| crystal | space group | case | method | remark | calculated bandgap energy [eV] |
|---|---|---|---|---|---|
| Cs2IrOCl5 | Cmcm | (001) surface, 12.9 Å film | PBEsol | - | 0.84 |
| orthorhombic copper nickel oxide Cu2NiO3 | Pmmn | (100) slab, thickness t = 5.9 Å | HSE06 | not the ground state; doubtful | 0.59 |
| hexagonal magnesium iridium rhodium germanide Mg4IrRhGe2 | P-6m2 | (11-20) slab, thickness t = 10.7 Å | mTASK | - | 0.00 |
| CdGaBiTe | Cm | - | AM05 | - | 0.00 |